Calculated properties

At the r2SCAN with HSE06 band edges level, Al on Mg's site in MgCd7O8 (P3m1) (in the growth that favours it most) (remark: Its formation energy is below zero at every Fermi level, so either the crystal takes up this defect in bulk, or a competing phase that would limit it isn't listed) shows a defect formation energy with E_F halfway between the VBM and CBM of -1.63 eV.
According to r2SCAN with HSE06 band edges, O_F in rhombohedral ZnSnF6 (zinc hexafluorostannate) (No. 148) has a (0/−1) charge transition level above the VBM of 4.00 eV and a (0/−1) charge transition level below the CBM of 2.35 eV.
According to DD-RSH-CAM, Li_Ca in calcium metagermanate perovskite (No. 62) (remark: further charges may be stable) has a (+1/−1) charge transition level above the VBM of 1.69 eV and a (+1/−1) charge transition level below the CBM of 3.49 eV.
According to HSE06, Ti on W's site in 2H-WS2 (P63/mmc) has a (0/−1) charge transition level above the VBM of 0.30 eV, a (0/−1) charge transition level below the CBM of 1.29 eV, a (−1/−2) charge transition level above the VBM of 0.90 eV and a (−1/−2) charge transition level below the CBM of 0.68 eV.
At the r2SCAN level, neutral v_O in tetragonal WO3 (tungstia) (No. 113) (site 4e at 0.24 0.74 0.51, O-rich) shows a formation energy E_f of 3.5 eV.
At the r2SCAN level, the (100) surface plane of tetragonal yttrium scandium antimonide YScSb (No. 129) (top layer a half layer of YScSb, then YScSb) shows a Δz of surface Sc (positive away from the slab center) of 0.06 Å, a Δz of surface Sb (positive away from the slab center) of 0.04 Å and a Δz of surface Y (positive away from the slab center) of -0.22 Å.
At the r2SCAN level, a neutral O vacancy in Bi2Ir2O7 (Fd-3m) (site 8a at 0.12 0.12 0.12, O-rich) shows a formation energy E_f of 1.7 eV.
At the r2SCAN with HSE06 band edges level, v_In in orthorhombic calcium indium phosphide Ca3InP3 (No. 62) (in the growth that favours it most) (remark: further charges may be stable) shows an E_form at the VBM (q = +3) of 1.28 eV, an E_form at the VBM (q = +1) of 1.85 eV, an E_form at the VBM (q = 0) of 2.88 eV, an E_form at the VBM (q = -1) of 3.56 eV, an E_form at the VBM (q = -2) of 3.79 eV and an E_form at the VBM (q = -3) of 4.47 eV.
At the r2SCAN with HSE06 band edges level, Cl_O in monoclinic hafnium tin oxide Hf3SnO8 (No. 3) (site 2e at 0.23 0.92 0.33, in the growth that favours it most) (remark: further charges may be stable) shows an E_form at the VBM (q = +1) of -1.08 eV.
At the r2SCAN level, the (101) surface plane of alpha-sodium azanide (top layer H, then Na, from the bulk band edges) shows a conduction band minimum below the vacuum level of 1.9 eV.
At the DD-RSH-CAM level, v_As in tetragonal BaZnAsF (No. 129) shows a (+3/+2) charge transition level above the VBM of 0.19 eV, a (+3/+2) charge transition level below the CBM of 1.26 eV, a (+2/+1) charge transition level above the VBM of 0.26 eV, a (+2/+1) charge transition level below the CBM of 1.19 eV, a (+1/0) charge transition level above the VBM of 1.41 eV and a (+1/0) charge transition level below the CBM of 0.04 eV.
According to r2SCAN with HSE06 band edges, La_i in triclinic lanthanum tungsten oxide La2W2O9 (No. 2) has a (+3/+2) charge transition level above the VBM of 3.47 eV and a (+3/+2) charge transition level below the CBM of 1.01 eV.